DFT results

Compound	Space group	Case	Functional	Remark	Result	experiment
lutetium niobate	C2/m	(110)-oriented surface, film thickness 11.3 Å	PBEsol	-	ionization potential 6.64 eV	-
ordered PbS$_{0.625}$Se$_{0.125}$Te$_{0.25}$	P2/m	-	DD-RSH-CAM	-	computed widest gap near the Fermi level 0.396 eV; computed gap between filled and empty levels 0.396 eV	-
Au$_6$LaSi$_2$	P4/mmm	germanium-for-silicon substitution (GeSi), 1 out of 8	PBEsol	-	substitution energy 0.31 eV	-
AgInMg$_2$Se$_4$	Cm	(010)-oriented surface, film thickness 10.6 Å	BLYP	doubtful: it includes the strain energy of another functional's geometry	surface energy 0.29 J/m²	-
Al$_2$Pd$_2$Ti$_3$	R$\bar{3}$m	neutral aluminum-on-titanium antisite (AlTi) (next to 6 Al, 4 Pd and 4 Ti), cell size N$_{atoms}$ = 28	SOGGA	-	density of states within about 0.4 eV of the Fermi level 0.890 states/eV per atom; spin polarisation near the Fermi level 5.58 %; net spin moment of the cell 7.705 μB; largest spin moment on one atom 0.946 μB	-
Ag$_2$Au	I4/mmm	-	PBEsol	-	density of states within about 0.4 eV of the Fermi level 0.268 states/eV per atom	-
Ge$_2$Si$_3$Sn	Cm	-	PBEsol	without LO-TO splitting	highest zone-center phonon frequency 465 cm⁻¹	-
Mg4GaSn5	P4/mmm	-	r2SCAN+rVV10	-	formation energy -0.04 eV per atom	-
NbO$_4$V	C2/m	(001)-oriented surface, film thickness 18.7 Å	PBEsol	-	surface energy 0.78 J/m²	-
AsGdOZn	P4/nmm	neutral missing zinc atom (VZn), cell size N$_{atoms}$ = 32	PBEsol	doubtful	net spin moment of the cell 55.7 μB; largest spin moment on one atom 6.832 μB	-
CdHg5O6	P-1	-	SevenNet-0+D3(BJ) (machine-learned potential)	-	volume 16.0 Å³ per atom	-
Ti4AuSbN2	P-6m2	neutral Sb vacancy, 32-atom cell	HSE12	-	density of states within about 0.4 eV of the Fermi level 0.412 states/eV per atom	-
Al$_2$Ga$_5$P$_4$Sb$_3$	Cm	neutral aluminum-on-gallium antisite (AlGa) (site 4 of 5), supercell size: 42 atoms, reference: pure elements	HSE06	doubtful: it includes the strain energy of another functional's geometry	formation energy -0.13 eV	-
AgGe$_3$La$_2$Zn$_4$	P$\bar{4}$m2	neutral zinc-on-lanthanum antisite (ZnLa), supercell size: 30 atoms, reference: pure elements	HSE06	doubtful: it includes the strain energy of another functional's geometry	formation energy 3.64 eV	-
Fe$_4$GaGe$_3$	R3	neutral missing gallium atom (VGa), supercell size: 32 atoms, reference: pure elements	PBEsol	-	formation energy 2.12 eV	-
Co$_2$PdTi$_2$	P4/mbm	(101)-oriented surface, film thickness 9.3 Å	MS-B86bl	doubtful: it includes the strain energy of another functional's geometry	surface energy 2.31 J/m²	-
Cd$_2$OS	Cm	-	HSE06	-	volume 20.3 Å³ per atom	-
Au$_3$La$_2$RhZn$_4$	P$\bar{4}$m2	neutral missing gold atom (VAu) (4-fold site), supercell size: 30 atoms, reference: pure elements	HSE06	doubtful: it includes the strain energy of another functional's geometry	formation energy 1.03 eV	-
NaHCN$_2$	Pbcm	gallium-for-carbon substitution (GaC), 1 out of 8	LDA	doubtful	computed widest gap near the Fermi level 2.615 eV	-
Ti$_4$V$_9$	R$\bar{3}$m	neutral missing titanium atom (Va$_{Ti}$) (16-fold site), Ti-rich case, periodic cell with 52 atoms	r2SCAN	-	formation energy 4.04 eV	-
AuBaSc	P4/nmm	(100)-oriented surface, film thickness 9.6 Å	r2SCAN+D3(BJ)-ATM	-	work function 2.47 eV	-
AgAu$_7$Bi$_2$In$_4$Sb$_2$	Cm	-	r2SCAN	-	mean distance from Au to its 9 nearest neighbours 2.991 Å; mean distance from Ag to its 9 nearest neighbours 2.997 Å	-
S$_5$Sc$_6$Se	C2/m	(010)-oriented surface, film thickness 5.5 Å	HSE06	-	work function 2.66 eV	-
B-vanadium pentoxide	C2/c	-	DD-r2SCANH	-	computed widest gap near the Fermi level 2.587 eV; computed gap between filled and empty levels 2.587 eV	V2O5 (Pmmn): band gap = 2.2 eV
Gd6MoO12	R-3	N substituting for O (next to 4 Gd), 8.33% N	r2SCAN	doubtful	net spin moment of the cell 41 μB; largest spin moment on one atom 6.744 μB	-
Mg4B15Ge	P1	close pair	r2SCAN	doubtful	interaction energy of the pair (negative for attraction) -0.943 eV	-
ordered In$_{0.2}$Ga$_{0.8}$As$_{0.4}$Sb$_{0.6}$	R3m	(11$\bar{2}$0)-oriented surface, film thickness 8.5 Å	r2SCAN	-	computed smallest direct gap 1.268 eV	-
Al$_4$Co$_3$Mn	P4/mmm	neutral missing cobalt atom (VCo) (site 2 of 2), supercell size: 32 atoms, reference: pure elements	r2SCAN	doubtful	formation energy 1.39 eV	-
ordered Ba$_{0.25}$Ca$_{0.75}$Pd$_2$	P3m1	neutral nitrogen at an interstitial site (N$_{i}$), supercell size: 36 atoms, reference: pure elements	PET-OMAD-S (machine-learned potential)	-	formation energy 0.25 eV	-
ordered IrIn$_{0.2}$Ga$_{0.8}$	P4/mmm	(110)-oriented surface, film thickness 8.5 Å	HISS	-	computed band gap 0.00 eV	-
Cd$_6$STe$_6$Zn	P1	-	HSE06	-	computed widest gap near the Fermi level 1.473 eV; computed gap between filled and empty levels 1.473 eV	-
Nb$_5$Se$_4$	I4/m	gold-for-niobium substitution (AuNb) (12-fold site), 1 out of 15	GFN1-xTB (tight binding)	doubtful: it relaxed to a cell whose proportions differ from the given one's by over 8%	density of states within about 0.4 eV of the Fermi level 1.414 states/eV per atom	-